Calculations on the (102) surface of MoNiB2 in Pnma (no spin) with r2SCAN yield a work function of 4.14 eV. Calculations on the (110) surface of AuIn3 in P42/n with r2SCAN yield a work function of 4.03 eV. With HSE06+D3, we obtain for m-GaTe a formation energy of -0.40 eV/atom. When it is measured, the formation enthalpy is -78.8 kJ/mol, or -0.40835 eV/atom (298 K, calorimetry). With the study of adsorption in HSE06+D4 (starting from r2SCAN's structures), we obtain for a (10-10)-oriented surface of rhenium boride (Re2B3) in P63/mmc an adsorption energy of H by HSE06+D4 of -1.10 eV, an adsorption energy of CO by HSE06+D4 of -2.82 eV and an adsorption energy of H less that of CO by HSE06+D4 of 1.72 eV. With the study of adsorption in HSE06+D4 (starting from r2SCAN's structures), we obtain for a (10-10)-oriented surface of ruthenium boride (Ru2B3) in P63/mmc an adsorption energy of H by HSE06+D4 of -0.68 eV, an adsorption energy of CO by HSE06+D4 of -2.61 eV and an adsorption energy of H less that of CO by HSE06+D4 of 1.93 eV. With r2SCAN, we obtain for a (11-23)-oriented surface of praseodymium silver telluride (PrAg3Te3) in R-3 (remark: 4f levels left out) an ionization potential of 4.99 eV. Calculations on lithium aluminum titanium oxide (LiAlTiO4) in P4322 with r2SCAN yield an electronic permittivity by r2SCAN of 3.88. With HSE06 with spin-orbit coupling where it matters, at 300 K, we obtain for Ba3Ti2O7 in I4/mmm a density-of-states mass of the electrons in HSE06 of 1.47 mₑ. With spin-polarised G₀W₀@HSE06 (with r2SCAN+U's spin-orbit coupling added), we obtain for tin vanadium oxide (SnVO4) in Cmmm (start: HSE06) a band gap by G0W0 from HSE06 with spin-orbit coupling of 2.91 eV, a splitting of the conduction edge between the spins by G0W0 from HSE06 with spin-orbit coupling of 0.57 eV and a margin from the conduction edge up to the lowest empty d level by G0W0 from HSE06 with spin-orbit coupling of 0.00 eV. With HSE06, we obtain for barium gallium oxide (Ba3Ga4O9) in P-1 a computed band gap of 4.68 eV. With r2SCAN, we obtain for strontium rhodium silicide (SrRh6Si4) in P-6m2 a magnetic moment of 0.00 μB/atom. Calculations on CuGa3As2Te2(114) in P-4m2 with r2SCAN (remark: on (114), next to Ga and Te) yield a barrier to splitting gaseous H2 in r2SCAN of 0.863 eV, a transition-state energy for splitting H2 in r2SCAN of 0.86 eV and an energy of H2's fragments side by side in r2SCAN of 0.42 eV. Calculations on a (110)-oriented surface of cesium holmium fluoride (Cs2HoF5) in Pnma with r2SCAN+rVV10 (remark: about 1.2 eV less on a face of like energy; 4f levels left out) yield a semilocal electron affinity of 0.44 eV and a semilocal ionisation energy of 7.82 eV. With r2SCAN, we obtain for calcium cobalt germanide (Ca3Co4Ge4) in I-43m a volume of 17.5 Å³/atom. With r2SCAN, we obtain for a (140)-oriented surface of calcium platinum phosphide (Ca2Pt8P) in Amm2 a surface energy of 1.53 J/m2. Calculations on the Ba-Zn-Ga compound Ba2ZnGa in P21/m with revTPSS yield a volume of 33.4 Å³/atom.